ordered Mg₀.₅Zn₀.₅Se (P3m1, trigonal) was studied in PBE, where its static ε_r equals 9.

Li₄NH (lithium nitride hydride) (I4₁/a, tetragonal) (+2% (100) biaxial strain, out-of-plane dimension fixed) was studied in PBEsol, where its static ε_r equals 12.

Within PBE, CdMg₂Se₄Zn (Pm, monoclinic) is found to have a static ε_r of 9.

Within PBEsol, ordered AlP₀.₅As₀.₅ (R3m, rhombohedral) (under biaxial strain of +1.2% in the (0001) plane) is found to have a static ε_r of 11.

half-Heusler TiPtSn (F-43m) (-1.5% biaxial strain in the (001) plane) was studied in PBEsol, where its static ε_r equals 25.

Within r2SCAN, cubic BAs (F-43m) is found to have a static ε_r of 9.

Experiment gives SiC (cubic, F-43m) at ambient pressure a static permittivity of 9.72 (298 K, infrared). 3C-SiC (F-43m) (at 7.5 GPa) was studied in PBE, where its static ε_r equals 10.

When unstrained ZnSe (F-43m) is measured, the static permittivity is 8.7. zinc-blende ZnSe (F-43m) (+2.4% biaxial strain in the (001) plane) was studied in PBEsol (remark: doubtful), where its static ε_r equals 11.